First-principles data

Q: What does HSE06+D3(BJ) give for VSTe (space group P3m1)?
A: The calculated bandgap energy is 0.00 eV.

Q: What does LDA (VWN) give for Pb2STe (space group R-3m)?
A: The calculated bandgap energy is 0.39 eV.

Q: What does r²SCAN give for Mg2SeS (space group P3m1) (4 + 4 superlattice)?
A: The calculated bandgap energy is 3.34 eV.

Task: estimate the r²SCAN+D4 result for Ca2MgO3 (calcium magnesium oxide) (space group P-3m1).
Answer: calculated bandgap energy 4.59 eV

Task: estimate the HSE result for NbAu2 intermetallic (space group Cmcm).
Answer: calculated bandgap energy 0.00 eV

Task: estimate the LDA result for FGeLaN2 (space group Cmcm) (ε = -2.4% along [100], all other strain components zero).
Answer: calculated bandgap energy 1.43 eV

Task: estimate the HISS result for Sc2B (space group P-3m1) (on the lattice of Sc2C).
Answer: calculated bandgap energy 0.00 eV

Q: What does MS2 give for As3GaIn4P2 (space group R3m) (pressurized to 1 GPa)?
A: The calculated bandgap energy is 0.18 eV.

Task: estimate the r²SCAN result for Ru2Ir intermetallic (space group P-6m2).
Answer: calculated bandgap energy 0.00 eV

Q: What does mTASK give for zinc silicon nitride (space group P3m1) (ε = +1.5% along [11-20], all other strain components zero)?
A: The calculated bandgap energy is 1.78 eV.

Task: estimate the HSE03 result for YInS2 (yttrium indium sulfide) (space group R-3m) (cell parameters taken from ScInS2).
Answer: calculated bandgap energy 1.06 eV

Task: estimate the HSE result for Ca2IrH5 (calcium iridium hydride) (space group I4mm) (cell parameters taken from Sr2IrH5).
Answer: calculated bandgap energy 1.58 eV

Task: estimate the HSE result for KLiZnS2 (potassium lithium zinc sulfide) (space group I-4m2).
Answer: calculated bandgap energy 3.70 eV

Task: estimate the HSE result for BaSrBi10 intermetallic (space group C2/m) (+6.75% shear, axes [010] and [100]).
Answer: calculated bandgap energy 0.00 eV

Task: estimate the HSE result for Zr3Pd2Zn intermetallic (space group P4mm).
Answer: calculated bandgap energy 0.00 eV

Q: What does r²SCAN give for Ba2GeTe5 (space group Cm)?
A: The calculated bandgap energy is 0.47 eV.